First-principles data

According to r2SCAN, the Nb–Y complex (Nb_Hf–Y_Hf) in monoclinic hafnium oxide (space group P21/c) (minimum-energy configuration at every charge state) (remark: not checked against measurements) has a defect relaxation volume for q = 0 of 3.6 Å³, a formation energy sensitivity to equibiaxial tensile strain in the (001) plane for the defect with charge 0, ∂E_form/∂ε of -60 meV/% and a formation energy change per unit tensile strain under [100] uniaxial stress, defect charge 0 of -19 meV/%.